SiH(NMe2)3 adsorbed on Si(111), with one H on each top Si atom, coverage 0.87 per nm², intact
functional: r²SCAN+rVV10
d_min(Si_ads···H_surf), nonbonded: 3.00 Å
largest Δd(C-H) on adsorption: -0.011 Å

SiH4 adsorbed on α-cristobalite SiO2(101) with 4.9 Si-CH3 per nm², coverage 0.61 per nm², intact
functional: r²SCAN+rVV10
d_min(Si_ads···H_surf), nonbonded: 2.97 Å
largest Δd(Si-H) on adsorption: 0.002 Å

SiCl4 adsorbed on germanium (100)-(2×1) terminated with one H per dimer atom, coverage 0.78 per nm², intact
functional: r²SCAN+rVV10
d_min(Si_ads···H_surf), nonbonded: 3.06 Å
largest Δd(Si-Cl) on adsorption: 0.005 Å

SiH3(NMe2) adsorbed on diamond(100)-(2×1), with one H on each dimer atom, coverage 0.99 per nm², intact
functional: r²SCAN+rVV10
d_min(Si_ads···H_surf), nonbonded: 2.91 Å
largest Δd(Si-H) on adsorption: 0.013 Å

Si2H6 on AlN(0001) with 75% of top Al sites capped by NH2 and 25% by NH3, coverage 1.00 per nm², intact
functional: r²SCAN+rVV10
remark: the slab has an unscreened polarization field
d_min(Si_ads···H_surf), nonbonded: 3.11 Å
largest Si-Si bond length change upon adsorption: 0.010 Å
largest Δd(Si-H) on adsorption: 0.002 Å

SiH2(NEt2)2 adsorbed on Si0.5Ge0.5(100)-(2×1), with one H on each dimer atom, coverage 0.41 per nm², intact
functional: r²SCAN+rVV10
remark: one random arrangement of the alloy
d_min(Si_ads···H_surf), nonbonded: 2.77 Å

trisilylamine adsorbed on θ-TaN(0001), with a full layer of NH in the places of the next N, coverage 1.12 per nm², intact
functional: r²SCAN+rVV10
remark: an idealized termination
d_min(Si_ads···H_surf), nonbonded: 3.01 Å